DFT results

Co4NiAl3 (space group Cmmm) by GGA-PBEsol (remark: doubtful: the cell and its end members may not have kept one structure) => energy of mixing from Co5Al3 and Ni5Al3 in the Cmmm structure 8.436 meV/atom
Al3Ni4Co (space group Cmmm) by GGA-PBEsol (remark: doubtful: the cell and its end members may not have kept one structure) => energy of mixing from Co5Al3 and Ni5Al3 in the Cmmm structure 19.97 meV/atom